When a (210) slab of Tl6SnBr8 (thallium tin bromide) [Fm-3m] is calculated with r²SCAN+rVV10, the surface energy per unit area is 0.2 J/m².
We ran r2SCAN on a (10-11) slab of La9Al5S21 (lanthanum aluminum sulfide) [P63] (remark: perhaps lowered by a distortion) and found that its surface energy per unit area is 0.8 J/m².
When the (010) surface of Ni5Ge3 [C2/c] (no spin) is calculated with r2SCAN, the surface energy per unit area is 1.6 J/m².
We ran r²SCAN+rVV10 on a (110) slab of Mo3Co3N (molybdenum cobalt nitride) [Fd-3m] and found that its surface energy per unit area is 3.1 J/m².
We ran r2SCAN on the (111) surface of CeRu2CP [Cmcm] and found that its surface energy per unit area is 1.7 J/m².
When a (11-22) slab of La5Si3 (lanthanum silicide) [P63/mcm] is calculated with r²SCAN+rVV10, the surface energy per unit area is 1.0 J/m².
When a (001) slab of B1 Li1 S3 Sr1 [Pnma] is calculated with r2SCAN, the surface energy per unit area is 0.3 J/m².
When a (201) slab of CuScSe2 (copper scandium selenide) [C2/m] is calculated with r²SCAN+rVV10, the surface energy per unit area is 0.5 J/m².
When the (112) surface of ZrPd5Si [P4/mmm] is calculated with r2SCAN, the surface energy per unit area is 1.6 J/m².
We ran r2SCAN on a (110) slab of CdBeS2 (cadmium beryllium sulfide) [Pna21] and found that its surface energy per unit area is 0.5 J/m².
We ran r2SCAN on a (021) slab of YScO3 (yttrium scandium oxide) [Pnma] and found that its surface energy per unit area is 1.6 J/m².
We ran r2SCAN on a (100) slab of K2Cu2Te5 (potassium copper telluride) [Cmcm] and found that its surface energy per unit area is 0.2 J/m².
We ran r2SCAN on a (130) slab of V5AlC2 (vanadium aluminum carbide) [Cmcm] and found that its surface energy per unit area is 2.4 J/m².
When the (101) surface of LaRhSi3 [I4mm] is calculated with r2SCAN, the surface energy per unit area is 1.4 J/m².
We ran r²SCAN+rVV10 on the (001) surface of Cu2CdGeSe3S [Cm] (remark: may be polar) and found that its surface energy per unit area is 1.0 J/m².
When a (10-1) slab of Cu15 Hg8 Re1 S8 Si8 Te24 [P1] is calculated with r²SCAN+rVV10, the surface energy per unit area is 0.5 J/m².